First-principles data

H-terminated Si(110) (one H per top-layer Si atom) vs. amorphous SiO₂ with 4.1 OH/nm², initial uptake of RuO4 with no inhibitor, precursor pressure at the surface 10 Pa
functional: transition-state theory on r2SCAN+rVV10 (no better than guessing on published processes)
remark: this method missed its lab check on sticking probabilities; first steps on ideal surfaces, not a film's selectivity; one patch of a glass that a learned potential made; the limits are for a further step that takes 1 s or no time; the slab has a lower form; this approach missed its lab check on selectivity; uptake on H-terminated Si(110) may be too low
lower limit of log10 of the uptake rate on H-terminated Si(110) over that on SiO2 (150 °C): 9.6
lower limit of log10 of the uptake rate on H-terminated Si(110) over that on SiO2 (250 °C): 8.0
lower limit of log10 of the uptake rate on H-terminated Si(110) over that on SiO2 (350 °C): 6.9
upper limit of log10 of the uptake rate on H-terminated Si(110) over that on SiO2 (150 °C): 21.6
upper limit of log10 of the uptake rate on H-terminated Si(110) over that on SiO2 (250 °C): 20.0
upper limit of log10 of the uptake rate on H-terminated Si(110) over that on SiO2 (350 °C): 18.9